Simulation summary

| Crystal | Symmetry | System | Functional | Remark | Result |
|---|---|---|---|---|---|
| Mn₂Pd₃Si₂ | #55 | - | DFT (PBE) | - | cell parameter a 6.190 Å; lattice parameter b 8.712 Å; c 3.853 Å |
| CoLa₂O₆Sn | #123 | at 3 gigapascals | DFT (PBEsol) | doubtful | largest on-site spin moment 0.532 Bohr magnetons |
| CdHg4S5 | I-4m2 | +4.5% uniaxial strain along [110], other dimensions held | DFT (PBE) | - | average nearest-neighbor distance 2.630 Å; minimum distance from S to its nearest neighbors 2.613 Å; maximum first-shell S–neighbour separation r_max 2.638 Å |
| PbFCl-type ClFSr | - | uniaxially strained by +3% along [100], zero transverse strain | PBE0@PBE | - | theoretical E_g 8.14 eV |